At the HISS level, a Pb₆Se₅Te(0 1 0) slab [C2/m] (film 19.6 angstroms in thickness) shows a calculated bandgap of 0.85 eV.

At the DFT-LDA level, Ti₃V₂N₄ [C2/m] (remark: doubtful: it includes the strain energy of another functional's geometry) shows a heat of formation of -2.04 eV/atom.

At the DFT (PBEsol) level, orthorhombic YInO₃ shows a VRH shear modulus G of 57.90 GPa, a Hill-averaged Young's modulus of 154.7 GPa and a Poisson's ratio (Voigt–Reuss–Hill average) of 0.336.

At the DFT (PBEsol) level, a F-on-O substitution (FO) (site 2 of 2) in a sheet of MoO₂Cl₂ (site fraction 1/8) shows an electron affinity of 6.17 eV.

At the hybrid DFT (HSE06) level, the neutral Mg vacancy (VMg) (next to 3 Ag, 1 Mg and 12 Zn) in Mg₃AgZn₈ [P3m1] (36-atom simulation cell, with respect to the elemental phases) (remark: doubtful: it includes the strain energy of another functional's geometry) shows a defect formation energy of 1.17 eV.

According to DFT (r2SCAN), AlPt₁₃Pd₂ [Amm2] (intermediate pair configuration) has a shortest Al···Al pair distance d_min of 4.809 Å.

According to DFT (PBEsol), a Mg-on-Ag substitution (MgAg) in AgSnBi [F4̄3m] (site fraction 1/8) has a substitutional energy of -0.29 eV.

At the hybrid DFT (HSE06) level, Ba2PbF6 [Immm] shows a calculated minimum vertical band gap of 6.772 eV.

According to hybrid DFT (HSE06), a HfMnIrRh(1 1 0) slab [F4̄3m] (film 4.4 angstroms in thickness) has a calculated bandgap of 0.00 eV.

At the hybrid DFT (HSE06) level, a Ni-on-Cd substitution (NiCd) in CdIn₂O₄ [I4₁/amd] (site fraction 1/4) (remark: doubtful: it includes the strain energy of another functional's geometry) shows a substitutional energy of 0.65 eV.

At the hybrid DFT (HSE06) level, Ir substituting for Mg in wurtzite MgSe [P63mc] (6.25% Ir) shows a unit-cell parameter a of 4.219 Å, a c of 6.818 Å, an average distance from the dopant site to its 4 nearest neighbors of 2.520 Å and an atomic volume change ΔΩ/Ω0 of -0.404 %.

According to PET-OMat-S+D3(BJ) (machine-learned potential), CsLaTe₂ [R3̄m] has a lowest ω_opt(Γ) (< 0 if imaginary) of 51.86 cm⁻¹.